Simulation summary

1. Cs5Ge2TeS6 (space group P-1): DFT (r2SCAN) density 3.59 g/cm3, decomposition energy ΔEd (compound minus competing phases) 12 meV per atom, atomisation energy per atom 3.35 eV/atom
2. Re3Be4B4 (space group I4/mmm): DFT (r2SCAN) density 11.11 g/cm3, decomposition energy ΔEd (compound minus competing phases) 323 meV per atom, atomisation energy per atom 5.76 eV/atom, total DOS at the Fermi energy 0.38 per eV per atom
3. TaO2(NO3) (space group P-1): r²SCAN+rVV10 density 5.48 g/cm3, decomposition energy ΔEd (compound minus competing phases) 20 meV per atom, atomisation energy per atom 5.56 eV/atom
4. Co3B2 (space group P21/c): DFT (r2SCAN) density 7.95 g/cm3, decomposition energy ΔEd (compound minus competing phases) 36 meV per atom, atomisation energy per atom 5.51 eV/atom, total DOS at the Fermi energy 0.32 per eV per atom
5. In2MoO3 (space group P3): DFT (r2SCAN) density 6.64 g/cm3, decomposition energy ΔEd (compound minus competing phases) 60 meV per atom, atomisation energy per atom 4.67 eV/atom, total DOS at the Fermi energy 0.13 per eV per atom
6. SnSb2Se3S (space group Pnma): r²SCAN+rVV10 density 5.50 g/cm3, decomposition energy ΔEd (compound minus competing phases) 18 meV per atom, atomisation energy per atom 3.23 eV/atom
7. LaNi2Au3Sb4 (space group P21/m): r²SCAN+rVV10 density 10.56 g/cm3, decomposition energy ΔEd (compound minus competing phases) 93 meV per atom, atomisation energy per atom 4.05 eV/atom, total DOS at the Fermi energy 0.37 per eV per atom
8. Ag2HfSiO5 (space group P21/c): DFT (r2SCAN) density 7.33 g/cm3, decomposition energy ΔEd (compound minus competing phases) 38 meV per atom, atomisation energy per atom 5.75 eV/atom
9. La2O3 (space group R-3c): DFT (r2SCAN) density 6.14 g/cm3, atomisation energy per atom 6.91 eV/atom [observed: La2O3 (P-3m1): cohesive energy = 7.04 eV per atom; La2O3 (hexagonal, P-3m1): density = 6.48 g/cm³ (X-ray cell dimensions)]
10. MgRu3Sb3 (space group P2/m): r²SCAN+rVV10 density 9.21 g/cm3, decomposition energy ΔEd (compound minus competing phases) 91 meV per atom, atomisation energy per atom 4.51 eV/atom, total DOS at the Fermi energy 0.26 per eV per atom
11. La2ZnNiS6 (space group Pc): r²SCAN+rVV10 density 4.71 g/cm3, decomposition energy ΔEd (compound minus competing phases) 79 meV per atom, atomisation energy per atom 4.88 eV/atom, total DOS at the Fermi energy 0.07 per eV per atom
12. EuNi3N3 (space group Pmm2): DFT (r2SCAN) density 5.65 g/cm3, decomposition energy ΔEd (compound minus competing phases) 69 meV per atom, atomisation energy per atom 4.64 eV/atom, total DOS at the Fermi energy 0.69 per eV per atom
13. Ni8Sn (space group I4/mmm): DFT (PBEsol) density 9.62 g/cm3, decomposition energy ΔEd (compound minus competing phases) 40 meV per atom, total DOS at the Fermi energy 1.43 per eV per atom
14. Mg2WO5 (space group P-1), non-spin-polarized: r²SCAN+U density 5.93 g/cm3 [observed: Mg2WO5 (monoclinic): density = 5.6 g/cm³]
15. In2HfGeTe6 (space group P-3m1): r²SCAN+rVV10 density 6.24 g/cm3, decomposition energy ΔEd (compound minus competing phases) 69 meV per atom, atomisation energy per atom 3.56 eV/atom, total DOS at the Fermi energy 0.15 per eV per atom
16. V3P (space group P42/n), non-spin-polarized: DFT (r2SCAN) density 5.99 g/cm3, atomisation energy per atom 5.09 eV/atom, total DOS at the Fermi energy 0.644 per eV per atom
17. InSi (space group Cccm): DFT (PBEsol) density 5.13 g/cm3, total DOS at the Fermi energy 0.24 per eV per atom
18. MnFeB (space group C2/m): DFT (r2SCAN) density 7.14 g/cm3, decomposition energy ΔEd (compound minus competing phases) 88 meV per atom, atomisation energy per atom 4.92 eV/atom, total DOS at the Fermi energy 0.39 per eV per atom
19. Lu2TeO6 (space group P2/c), non-spin-polarized: DFT (r2SCAN) density 8.72 g/cm3, atomisation energy per atom 5.84 eV/atom
20. VMoAlGe3 (space group C2): DFT (r2SCAN) density 7.31 g/cm3, decomposition energy ΔEd (compound minus competing phases) 78 meV per atom, atomisation energy per atom 4.42 eV/atom, total DOS at the Fermi energy 0.59 per eV per atom
21. In3As5O12 (space group I-43m): r²SCAN+rVV10 density 5.64 g/cm3, decomposition energy ΔEd (compound minus competing phases) 8 meV per atom, atomisation energy per atom 4.39 eV/atom
22. Ni2In2O5 (space group P2/c): r²SCAN+U density 7.01 g/cm3, decomposition energy ΔEd (compound minus competing phases) 68 meV per atom
23. IrOsO4 (space group I41md): DFT (r2SCAN) density 11.63 g/cm3, decomposition energy ΔEd (compound minus competing phases) 13 meV per atom, atomisation energy per atom 5.46 eV/atom, total DOS at the Fermi energy 0.42 per eV per atom
24. SrCr3Si (space group P4/nmm): DFT (r2SCAN) density 4.67 g/cm3, decomposition energy ΔEd (compound minus competing phases) 70 meV per atom, atomisation energy per atom 3.53 eV/atom